Simulation summary

- Sn2SeS (#26): r2SCAN+rVV10 K_0 32 GPa
- tetragonal Rh2MnSb: r2SCAN meta-GGA K_0 183 GPa